PET-MAD-S 1.6 (machine-learned potential) predicts that Pb$_4$Cs$_4$I$_7$Cl$_5$ (#6) has a maximum zone-centre phonon frequency ω$_{max}$ of the modelled cell of 213.7 1/cm and an enthalpy of mixing ΔH$_{mix}$ from the Pnma end members CsPbI$_3$ and CsPbCl$_3$ of 26.00 meV/atom.